Simulation summary

Compound, Symmetry, System, Functional, Remark, E_surf [J/m2], measured
tetragonal Th₂Ge, No. 140, "(101) surface plane, 11.6 Å thick", N12, doubtful: it includes the strain energy of another functional's geometry, 1.51, -
CsHg2GaTe4, I222, "(001) surface, 14.1 Å film", PET-OMat-S (machine-learned potential), -, 0.06, -
hexagonal Ru₃Ni, No. 187, "(112̄0) surface plane, 4.0 Å thick", SevenNet-0 (machine-learned potential), -, 2.89, -
tetragonal MgAg₂GeSe₄, No. 82, "(100) surface plane, 14.8 Å thick", HISS, doubtful: it includes the strain energy of another functional's geometry, 0.57, -
tetragonal Pt₂NiZn, No. 139, "(100) surface plane, 9.7 Å thick", DFT-PBEsol, -, 2.08, -
tetragonal BaAuIn₂Ge, No. 107, "(100) surface plane, 9.3 Å thick", optB88-vdW, doubtful: it includes the strain energy of another functional's geometry, 0.69, -
hexagonal Sr₆RhSb₂, No. 189, "(101̄0) surface plane, 7.5 Å thick", PET-OMAD-S (machine-learned potential), -, 0.43, -
orthorhombic ScTiIr, No. 62, "(010) surface plane, 8.6 Å thick", DFT-PBEsol, -, 1.98, -
TlCdAsBr6, P312, "(11-20) surface, 10.4 Å film", HISS+SOC, doubtful: it includes the strain energy of another functional's geometry, 0.04, -
Ni4Cu3Al, I4/mmm, "(100) surface, 7.2 Å film", hybrid DFT (HSE06), doubtful: it includes the strain energy of another functional's geometry, 1.89, -
orthorhombic Pt₆Ni₅P, No. 71, "(001) surface plane, 11.5 Å thick", DFT-PBEsol, -, 2.26, -
NaCl, -, "(001) surface plane, 11.2 Å thick", PBEsol+D3(BJ), -, 0.36, "surface energy 0.3 J/m² ((001) face, extrapolated to 0 K, cleavage or contact angle)"
tetragonal BSi₂P, No. 122, "(110) surface plane, 12.3 Å thick", DFT-PBEsol, -, 1.85, -
monoclinic BaAg₃Sb₂, No. 12, "(110) surface plane, 13.2 Å thick", DFT (LDA), doubtful: it includes the strain energy of another functional's geometry, 0.82, -
orthorhombic TiTa₅W₆, No. 71, "(001) surface plane, 20.3 Å thick", hybrid DFT (HSE06), doubtful: it includes the strain energy of another functional's geometry, 3.13, -
tetragonal Sc₂ZnAl₂, No. 127, "(100) surface plane, 6.5 Å thick", DFT (r2SCAN), -, 1.53, -
tetragonal Pd₆CuAs, No. 139, "(100) surface plane, 10.1 Å thick", PET-MAD-S 1.6 (machine-learned potential), -, 1.38, -
tetragonal Nb₂In₅, No. 127, "(100) surface plane, 10.0 Å thick", HSE12s+SOC, doubtful: it includes the strain energy of another functional's geometry, 1.43, -
tetragonal TaNb₄Mo₅, No. 123, "(110) surface plane, 4.5 Å thick", DFT (r2SCAN), -, 2.80, -
monoclinic WAlO₄, No. 12, "(110) surface plane, 4.8 Å thick", HSE03, doubtful: it includes the strain energy of another functional's geometry, 1.37, -
orthorhombic HfIrGe, No. 62, "(100) surface plane, 6.5 Å thick", DFT (r2SCAN), -, 1.95, -
monoclinic Nb₁₀Mo, No. 12, "(001) surface plane, 12.3 Å thick", DFT (r2SCAN), -, 2.52, -
tetragonal Pt₇SnSb₂, No. 139, "(100) surface plane, 7.9 Å thick", HSEsol, doubtful: it includes the strain energy of another functional's geometry, 1.51, -
alpha-Sr₂VO₄, -, "(001) surface plane, 18.9 Å thick", rev-vdW-DF2, doubtful: it includes the strain energy of another functional's geometry, 0.81, -